Calculated properties

According to G0W0@ωB97X-D3(BJ)//ωB97X-D3(BJ), gaseous HNEtMe (name: ethylmethylamine) has a binding energy of occupied level 1 (counted from the highest, with levels of like energy grouped) of 9.0 eV, a binding energy of occupied level 2 (counted from the highest, with levels of like energy grouped) of 12.6 eV, a binding energy of occupied level 3 (counted from the highest, with levels of like energy grouped) of 12.6 eV, a binding energy of occupied level 4 (counted from the highest, with levels of like energy grouped) of 13.0 eV, a binding energy of occupied level 5 (counted from the highest, with levels of like energy grouped) of 13.7 eV and a binding energy of occupied level 6 (counted from the highest, with levels of like energy grouped) of 14.6 eV.
At the harmonic transition-state theory on optB88-vdW//rev-vdW-DF2 level, the reaction Ir(cod)(Cp)* + O* → Ir(cyclo[CCH2CH2CHCHCH2CH2CH])(Cp)* + OH* on Ir(111) (cod: 1,5-cyclooctadiene) (remark: the same calculation in rev-vdW-DF2 missed its lab check on barriers; an adsorbate's ring lies on the surface, and has nearly left its metal; a lower path, on which other bonds change too, may exist) shows a log10 of the backward rate constant in s⁻¹ (300 °C, per site at unit coverages) of -10.7.
At the r2SCAN with HSE06 band edges level, a Be atom occupying a Mg lattice site in Zn₇MgSe₈ (space group F-43m) (chemically ordered alloy) shows an only stable charge of 0.00 e.
At the HSE06 on r2SCAN geometries level, wurtzite CdS (P63mc) with I on 2.78% of the S sites (5.5×10²⁰ cm⁻³) (periodic array of neutral dopants, at the undoped r2SCAN+rVV10 lattice, no spin-orbit coupling) (remark: not checked against measurements) shows a Fermi level above the conduction band edge (undoped host with as many electrons in jellium) of 0.972 eV.